Compound, Functional, Remark, Result
an adatom of Br on free-standing monolayer 2H-WS2, r2SCAN+rVV10, not checked against measurements, "ΔHf (neutral, Δμ_Br = 0, bulk Br reference) 0.79 eV"
vanadium on W's site in free-standing monolayer 2H-WSe2, r2SCAN+rVV10, "a lower bound, as the guest's own compounds aren't counted; not checked against measurements", "formation energy of the neutral defect under W-rich conditions, with μ_V referenced to bcc V -0.30 eV; formation energy of the neutral defect under Se-rich conditions, with μ_V referenced to bcc V -1.92 eV"
Nb substitutional at the Mo site of freestanding single-layer 2H-MoS2, rev-vdW-DF2, "a lower bound, as the guest's own compounds aren't counted; not checked against measurements", "formation energy of the neutral defect under Mo-rich conditions, with μ_Nb referenced to bcc Nb -0.22 eV; formation energy of the neutral defect under S-rich conditions, with μ_Nb referenced to bcc Nb -2.89 eV"
Ta substitutional at the Mo site of freestanding single-layer 2H-MoSe2, rev-vdW-DF2, "a lower bound, as the guest's own compounds aren't counted; not checked against measurements", "formation energy of the neutral defect under Mo-rich conditions, with μ_Ta referenced to bcc Ta -0.20 eV; formation energy of the neutral defect under Se-rich conditions, with μ_Ta referenced to bcc Ta -2.05 eV"
Co on Mo's site in free-standing monolayer 2H-MoTe2, rev-vdW-DF2, not checked against measurements, formation enthalpy of the neutral defect with respect to hcp Co and bcc Mo 1.92 eV